DFT results

| formula | symmetry | case | theory | remark | ionization potential (IP) [eV] |
|---|---|---|---|---|---|
| CuAu-I In₀.₅Al₀.₅As (112) surface | - | - | r2SCAN+rVV10 | - | 5.4 |
| BiInTe | Pnma | (001) surface | r2SCAN+rVV10 | - | 5.2 |
| triclinic Sr₃Ga₄O₉ (100) surface | No. 2 | - | r2SCAN meta-GGA | - | 5.3 |
| tetragonal Zn₃P₂S₈ (111) surface | No. 118 | - | r2SCAN meta-GGA | - | 6.1 |
| stannite-type Cu₂ZnGeS₄ (001) surface | - | - | r2SCAN+rVV10 | - | 5.0 |
| monoclinic LiYb₂Cl₅ (11-1) surface | No. 15 | - | r2SCAN+rVV10 | - | 2.9 |
| MnSiO3 | P21/c | (110) surface | r2SCAN+U | - | 6.1 |
| monoclinic Sr₅Ge₂N₆ (11-2) surface | No. 15 | - | r2SCAN meta-GGA | - | 3.0 |
| tetragonal RbCaAs (001) surface | No. 129 | - | r2SCAN+rVV10 | - | 2.4 |
| rhombohedral LiMgF₃ (11-20) surface | No. 161 | - | r2SCAN meta-GGA | - | 8.8 |
| monoclinic Ca₂Mg(BO₃)₂ (11-2) surface | No. 12 | - | r2SCAN meta-GGA | - | 5.5 |
| LaI3 | Cmcm | (010) surface | r2SCAN+rVV10 | - | 6.2 |
| monoclinic Li₃Ni₄SbO₈ (10-1) surface | No. 12 | - | r2SCAN+U | - | 5.1 |
| triclinic GeVO(PO₄) | No. 2 | (100) slab | r2SCAN meta-GGA | - | 5.1 |
| SrSb2 | P21/m | (10-2) surface | r2SCAN+rVV10 | - | 3.5 |
| tetragonal RbNaS (001) surface | No. 129 | - | r2SCAN meta-GGA | - | 2.9 |
| monoclinic LaBi₃S₆ (10-1) surface | No. 11 | - | r2SCAN+rVV10 | - | 4.7 |
| K2Sn2S3 | P21/c | (010) surface | r2SCAN+rVV10 | - | 2.9 |
| tetragonal TbMnO₄ (100) surface | No. 141 | - | r2SCAN+U | 4f levels left out | 6.6 |
| cubic MgMo₂O₄ (100) surface | No. 227 | - | r2SCAN+U+rVV10 | - | 4.0 |
| BiSb7Te12 | C2/m | (001) surface | r2SCAN+rVV10 | - | 5.2 |
| Sr3ZnON2 | P4/mmm | (110) surface | r2SCAN+rVV10 | - | 3.0 |
| tetragonal Sr₂CuGaO₃S (001) surface | No. 129 | - | r2SCAN meta-GGA | - | 2.8 |
| Y₂ZnS₄ thiospinel (100) surface | - | - | r2SCAN meta-GGA | - | 5.8 |